Compound & Space group & System & Method & Result \\
\hline
LaYO$_3$ & P3m1, trigonal & +2.4% biaxial strain in the (0001) plane & PBE & energy relative to the unstrained cell 12.40 meV/atom; mean in-plane stress, positive in tension 5.374 GPa \\
NaLiTaVO$_6$ & R3, rhombohedral & -2.4% biaxial strain in the (11-20) plane & LDA & energy relative to the unstrained cell 10.17 meV/atom; mean in-plane stress, positive in tension -6.433 GPa \\
InGaAsSb & P3m1 & +4.5% shear strain between [0001] and [1-100] & LDA & energy relative to the unstrained cell 4.196 meV/atom; shear stress 1.080 GPa \\
BaTiO$_3$ & Amm2, orthorhombic & +2% uniaxial strain along [010] & PBE & energy relative to the unstrained cell 2.244 meV/atom; uniaxial stress, positive in tension 2.833 GPa \\
WGeSi & Cm, monoclinic & +1% uniaxial strain along [010] & SevenNet-0 (machine-learned potential) & energy relative to the unstrained cell 0.804 meV/atom; uniaxial stress, positive in tension 1.768 GPa \\
wurtzite ZnS & P63mc & +2.25% uniaxial strain along [0001] & r²SCAN & energy relative to the unstrained cell 3.773 meV/atom; uniaxial stress, positive in tension 2.994 GPa \\
GaAl$_2$InO$_6$ & R3, rhombohedral & +1.5% shear strain between [1-100] and [0001] & r²SCAN & energy relative to the unstrained cell 0.677 meV/atom; shear stress 1.489 GPa \\
HfSnSi2O8 & I-4m2 & -1% biaxial strain in the (110) plane & PBEsol & energy relative to the unstrained cell 2.168 meV/atom; mean in-plane stress, positive in tension -3.264 GPa \\
Cd$_4$SSe$_2$Te & Pm, monoclinic & +1% biaxial strain in the (001) plane & PET-MAD-S 1.6 (machine-learned potential) & energy relative to the unstrained cell 1.185 meV/atom; mean in-plane stress, positive in tension 0.652 GPa \\
HfTi3AlN3 & P-3m1 & +3.6% uniaxial strain along [0001], other dimensions held & LDA & energy relative to the unstrained cell 16.14 meV/atom; uniaxial stress, positive in tension 12.29 GPa \\
CrMoN$_2$ & P$\bar{3}$m1, trigonal & +0.75% uniaxial strain along [1-100] & PET-OMat-S (machine-learned potential) & energy relative to the unstrained cell 0.472 meV/atom; uniaxial stress, positive in tension 2.255 GPa \\
YScIn$_2$N$_4$ & Fmmm, orthorhombic & +3% uniaxial strain along [010] & PET-OMat-S (machine-learned potential) & energy relative to the unstrained cell 6.172 meV/atom; uniaxial stress, positive in tension 4.840 GPa \\
HfZrS$_4$ & P$\bar{3}$m1, trigonal & +3% biaxial strain in the (0001) plane & LDA & energy relative to the unstrained cell 19.52 meV/atom; mean in-plane stress, positive in tension 4.785 GPa \\
InAlPAs & Pmm2, orthorhombic & -0.5% uniaxial strain along [001] & PBEsol & energy relative to the unstrained cell 0.114 meV/atom; uniaxial stress, positive in tension -0.298 GPa \\
ZnSnN$_2$ & R3m, rhombohedral & -2% biaxial strain in the (0001) plane & PET-OMAD-S (machine-learned potential) & energy relative to the unstrained cell 10.78 meV/atom; mean in-plane stress, positive in tension -6.533 GPa \\
In$_4$SbAs$_2$P & P$\bar{4}$2m, tetragonal & -3% biaxial strain in the (110) plane, other dimensions held & PBEsol & energy relative to the unstrained cell 22.18 meV/atom; mean in-plane stress, positive in tension -4.298 GPa \\
AlIn$_5$As$_6$ & Cm, monoclinic & -3% uniaxial strain along [010] & PBEsol & energy relative to the unstrained cell 6.188 meV/atom; uniaxial stress, positive in tension -2.401 GPa \\
Bi2Te3 & - & sheet, -1% biaxial strain in its plane & PBEsol & energy relative to the unstrained cell 1.769 meV/atom; mean in-plane stress, positive in tension -0.742 N/m \\
Bi3SbTe6 & - & sheet, +2% biaxial strain in its plane & PET-OMat-S (machine-learned potential) & energy relative to the unstrained cell 5.075 meV/atom; mean in-plane stress, positive in tension 1.172 N/m \\
SnSi3C2Ge2 & Cm & +2% uniaxial strain along [100] & PET-OMat-S (machine-learned potential) & energy relative to the unstrained cell 4.066 meV/atom; uniaxial stress, positive in tension 3.843 GPa \\
Fe4GeSi3 & R3 & +1% biaxial strain in the (0001) plane & PBEsol & energy relative to the unstrained cell 3.141 meV/atom; mean in-plane stress, positive in tension 4.491 GPa \\
PdNiGe2 & Pmc21 & -2.25% uniaxial strain along [010], other dimensions held & SevenNet-l3i5 (machine-learned potential) & energy relative to the unstrained cell 3.922 meV/atom; uniaxial stress, positive in tension -3.774 GPa \\
ZnSnO$_3$ & R3c, rhombohedral & -0.75% uniaxial strain along [0001] & PET-OMAD-S (machine-learned potential) & energy relative to the unstrained cell 0.326 meV/atom; uniaxial stress, positive in tension -1.248 GPa \\
GeC & - & sheet, -0.8% uniaxial strain along a shortest lattice vector & PBE+D3 & energy relative to the unstrained cell 1.330 meV/atom; uniaxial stress, positive in tension -1.178 N/m \\